DD-PBE0 on HSE06 geometries gives a nearest-neighbor O_N–H_i pair in hexagonal BN (at the measured lattice, charge +1, spin 1/2, about Cs symmetry) a net spin on all the B atoms of 0.10 electrons, a net spin on all the H atoms of 0.35 electrons, a net spin on all the N atoms of 0.51 electrons and a net spin on all the O atoms of 0.04 electrons.